{"compound": "protolytic ligand exchange Nb(N(CH₃)₂)5 + CH₃OH → Nb(N(CH₃)₂)4(CH₃O) + HN(CH₃)₂ in the gas phase", "method": "PW6B95-D3(BJ)//ωB97X-D3(BJ)", "remark": "the same calculation in ωB97M-V missed its lab check on activation energies", "activation enthalpy at 298 K relative to the separated reactants on the singlet surface [kJ/mol]": -11.1}
{"compound": "vapor-phase oxidative addition reaction between Rh(acac)(CO) and HF yielding RhH(acac)F(CO)", "system": "acac: acetylacetonate", "method": "r²SCAN-D4//ωB97X-D3(BJ)", "remark": "the same calculation in ωB97M-V missed its lab check on activation energies", "activation enthalpy at 298 K relative to the separated reactants on the singlet surface [kJ/mol]": -19.8}
{"compound": "gas-phase oxidative-addition pathway from IrCl(CO)₃ + CH₃OH to IrH(CH₃O)Cl(CO)₃", "method": "CCSD(T)//ωB97X-D3(BJ)", "remark": "the same calculation in ωB97M-V missed its lab check on activation energies; its basis overbinds saddles with such heavy atoms, so the barrier is probably too low", "activation enthalpy at 298 K relative to the separated reactants on the singlet surface [kJ/mol]": 161.3}
{"compound": "gas-phase formation of MoOCl₂F₂ and HCl from MoOCl₃F and HF by protonolysis", "method": "ωB97M-V//ωB97X-D3(BJ)", "remark": "this method missed its lab check on activation energies", "activation enthalpy at 298 K relative to the separated reactants on the singlet surface [kJ/mol]": 21.1}